Compound	System	Functional	Remark	Shortest Hf–O bond [Å]	Longest Hf–O bond length [Å]	Surface–adsorbate Hf–N bond length [Å]
clean monoclinic HfO2(001) surface	surface Hf atom (bonded to 4 O, and to N of the adsorbate; 0.6 Å below the adsorbate-free surface's top heavy atom) beside intact adsorbed SiMe3(NMe2), surface coverage 0.95 nm⁻²	r²SCAN+rVV10	the surface is metastable, as it has a lower form; a bond of the surface opens	1.98	2.09	2.36